{"formula": "PtLi₂H₆ (111)", "sg": "Fm-3m, no. 225", "case": "11.4 Å film", "xc": "WC", "E_vac − E_CBM [eV]": 3.05}
{"formula": "Ga₂Cr₂Se₅S", "sg": "Cm, no. 8", "xc": "DFT-HSE06", "remark": "doubtful: it includes the strain energy of another functional's geometry", "formation energy referenced to the Cmc21 phases of CrGaSe₃ and CrGaS₃ [meV atom⁻¹]": 5.197}
{"formula": "Pt₂YCa", "sg": "Amm2, no. 38", "xc": "DFT-r2SCAN", "volume [Å3/atom]": 22.4}
{"formula": "Sn₂Ag₂La", "sg": "I4/mmm, no. 139", "case": "neutral V_Sn defect, 25-atom cell, from the pure elements", "xc": "SevenNet-0 (machine-learned potential)", "remark": "doubtful", "ΔEf [eV]": 0.37}
{"formula": "RhIr₃ (0001)", "sg": "P6₃/mmc, no. 194", "case": "4.4 Å film", "xc": "DFT-PBEsol", "E_surf [J/m²]": 2.56}
{"formula": "LaYO3", "sg": "Pmn21", "xc": "DFT-HSE06", "average distance from La to its 7 nearest neighbors [Å]": 2.501}
{"formula": "BiIn₂Au₆Sb₃", "sg": "Pm, no. 6", "xc": "DFT-HSE06", "near-Fermi-level density of states (DOS, window half-width ≈ 0.4 eV) [states/eV per atom]": 0.308}
{"formula": "Zr2Sn2S3Se5", "sg": "P3m1", "case": "neutral Se vacancy (site 5 of 5), 36-atom cell", "xc": "r2SCAN+rVV10", "remark": "doubtful: the moment doesn't fit the electron count, so bands are partly filled on this k-mesh", "M_tot per cell [μB]": 1.621, "largest local spin magnetic moment μ_spin [μB]": 0.296}
{"formula": "CrF₅", "sg": "C2/c, no. 15", "case": "Cl_F defect (site 2 of 3), 1 in 30", "xc": "r2SCAN+rVV10", "remark": "doubtful", "energy of substitution [eV]": 2.01}
{"formula": "PtRh₂Ir (110)", "sg": "P4/mmm, no. 123", "case": "3.8 Å film", "xc": "DFT-r2SCAN", "E_surf [J/m²]": 2.64}
{"formula": "Al₃Cu₂Pt₃", "sg": "P4mm, no. 99", "case": "neutral Pt_Al defect (next to 6 Al, 4 Cu and 2 Pt), 32-atom cell", "xc": "DFT-PBEsol", "near-Fermi-level density of states (DOS, window half-width ≈ 0.4 eV) [states/eV per atom]": 0.376}
{"formula": "NiMo₇", "sg": "Im-3m, no. 229", "case": "neutral V_Mo defect (next to 8 Mo), 32-atom cell", "xc": "r2SCAN+SOC", "remark": "doubtful: the average over energy may be far from the value at the Fermi level itself, and can even change the other way", "near-Fermi-level density of states (DOS, window half-width ≈ 0.4 eV) [states/eV per atom]": 0.907}
{"formula": "SnTiSSe₃", "sg": "P3m1, no. 156", "case": "neutral V_Sn defect (next to 6 Se), 36-atom cell", "xc": "rVV10", "near-Fermi-level density of states (DOS, window half-width ≈ 0.4 eV) [states/eV per atom]": 0.472}
{"formula": "Ba2Fe2OSe2F2", "sg": "I4/mmm", "case": "(100) surface, 4.1 Å film", "xc": "PBEsol+DMFT", "largest long-lived d-shell local moment in the paramagnetic state [μB]": 3.806, "largest instantaneous d-electron local moment [μB]": 3.834}
{"formula": "Ga₄Pt₂RhBa", "sg": "R-3m, no. 166", "xc": "DFT-PBEsol", "formation energy from the elements [eV/atom]": -0.68}
{"formula": "SnNi₆Y₁₂", "sg": "Im-3, no. 204", "case": "neutral Sn_Ni defect, 38-atom cell, from the pure elements", "xc": "DFT-HSE06", "remark": "doubtful: it includes the strain energy of another functional's geometry", "ΔEf [eV]": -0.29}